Computed values

Compound; Space group; Case; Functional; Result
tin(II) monofluorophosphate; P2₁/c; -; r²SCAN+rVV10; "shear modulus 21 GPa; Young's modulus E 50 GPa"
orthorhombic beryllium silicon nitride(010) surface; -; atoms: as cut; r²SCAN+rVV10; "E_vac − E_VBM (semilocal DFT) 6.49 eV; electron affinity χ from a semilocal functional 0.74 eV"